Calculated properties

We ran r²SCAN+rVV10 and r²SCAN on BaSnS2 (#6) (remark: signs depend on the cell's orientation) and found that its piezoelectric coefficient e11 is 0.40 C m⁻², its piezoelectric coefficient e12 is -0.08 C m⁻², its piezoelectric coefficient e13 is -0.11 C m⁻², its piezoelectric coefficient e15 is -0.10 C m⁻², its piezoelectric coefficient e24 is -0.30 C m⁻² and its piezoelectric coefficient e26 is 0.31 C m⁻². When stannite Cu2MgSnSe4 is calculated with r2SCAN, the calculated lowest direct bandgap including spin-orbit interaction is 0.19 eV.